Simulation summary

[DFT (PBEsol)] InAl2P3 (space group #119): volume = 22.0 Å3/atom
[DFT-LDA] ZrCuSn (space group P-6m2) (remark: doubtful: it includes the strain energy of another functional's geometry): ΔH_f = -0.41 eV/atom
[GFN1-xTB (tight binding)] WMo3Se8 (space group #187), -1.5% uniaxial strain along [11-20] (remark: doubtful: it relaxed to a cell whose proportions differ from the given one's by over 8%): volume = 19.5 Å3/atom
[PET-MAD-S 1.6 (machine-learned potential)] Rb3AuC4N4 (space group R3c): volume = 22.2 Å3/atom
[PET-MAD-S 1.6 (machine-learned potential)] In2PAs (space group #160): lowest optical phonon frequency at Γ (imaginary shown as negative) = 37.45 cm-1
[r2SCAN meta-GGA] LaGa2Ge2 (space group I4/mmm): a = 4.784 Å, c lattice constant = 9.263 Å, density ρ = 6.635 g/cm^3, mean nearest-neighbour (NN) spacing = 2.709 Å
[HSE06 hybrid DFT] NiAlSn (space group F-43m): ΔH_f = -0.41 eV/atom
[SevenNet-l3i5+D3(BJ) (machine-learned potential)] Bi4Se4IBr2Cl (space group Cm): volume = 31.6 Å3/atom
[HSE06 hybrid DFT] CsRbBr4 (space group #12): highest phonon frequency at q = 0 for the cell used in the calculation = 230.1 cm-1, energy relative to the composition-weighted average of CsBr2 and RbBr2 in their C2/m forms = 2.020 meV per atom
[vdW-DF-cx] FrKI2 (space group #166), -1.5% biaxial strain in the (0001) plane: theoretical band gap E_g = 3.74 eV
[MACE-MPA-0 (machine-learned potential)] WSiO4 (space group #109): Voigt–Reuss–Hill shear modulus = 75.69 GPa, Hill Young's modulus E_H = 202.8 GPa, elastic tensor component C11 = 382.5 GPa, elastic tensor component C12 = 43.11 GPa, elastic tensor component C13 = 149.2 GPa, elastic tensor component C33 = 514.8 GPa
[DFT-LDA] Na6S2Se (space group I4/mmm): electron band mass = 0.26 m_0